First-principles data

Q: What does r2SCAN+rVV10 give for Ag at the Ir position in AuIrTi (space group C2/m, no. 12) (1 out of 12)?
A: The ΔE_sub is 1.0 eV.

Q: What does r2SCAN+SOC give for Ga2ScZn2 (space group I4/mmm, no. 139)?
A: The average DOS within approximately ±0.4 eV of the Fermi level is 0.237 states/eV per atom.

Task: estimate the r2SCAN meta-GGA result for Ge substituting for As in Sr5Si2As (space group Fmmm) (1 in 4).
Answer: unit-cell parameter a 11.49 Å, length of lattice vector b 11.49 Å, cell length c 15.45 Å, mean dopant-site bond length (CN = 10) 3.499 Å and per-atom volume change ΔV/V0 0.677 %

Task: estimate the r2SCAN meta-GGA result for Ga3Mn (space group Fmmm, no. 69) (remark: doubtful: two programs disagree under PBEsol).
Answer: B0 67 GPa

Q: What does rMS-RPBEl give for HfTa2MoC4 (space group I-4m2)?
A: The average DOS within approximately ±0.4 eV of the Fermi level is 0.377 states/eV per atom.

Task: estimate the HISS result for a neutral Ga-site vacancy in AlGaMgO4 (space group C2/m, no. 12) (supercell of 42 atoms).
Answer: calculated widest band gap in the vicinity of the Fermi level 4.053 eV, calculated energy gap between occupied and unoccupied states 0.692 eV, total magnetic moment per cell 3 μB and largest local spin magnetic moment μ_spin 0.786 μB

Q: What does PBEsol+DMFT give for the (100) CoSiTa4 surface (space group I422, no. 97) (film 12.2 angstroms in thickness)?
A: The calculated band gap is 0.0 eV.

Q: What does r2SCAN meta-GGA give for a neutral P-site vacancy (next to 1 Nb and 5 Ta) in ordered Ta0.75Nb0.25P (space group Imm2, no. 44) (supercell of 32 atoms)?
A: The average DOS within approximately ±0.4 eV of the Fermi level is 0.268 states/eV per atom.

Task: estimate the WC result for the (100) surface of MgZn2Te3 (space group I-4m2) (10.9 Å film).
Answer: ionization potential 5.4 eV

Task: estimate the DFT-LDA result for the (101) surface of Nb2Co (space group I4/mcm) (9.6 Å film).
Answer: average DOS within approximately ±0.2 eV of the Fermi level 1.195 states/eV per atom

Q: What does HSE06 hybrid DFT give for ordered RuGe0.2Si0.8 (space group P4/mmm, no. 123)?
A: The average DOS within approximately ±0.2 eV of the Fermi level is 0.076 states/eV per atom.

Task: estimate the SCAN result for Cr12GaSn2 (space group I4/m) (remark: doubtful: it includes the strain energy of another functional's geometry).
Answer: ΔHf 0.1 eV per atom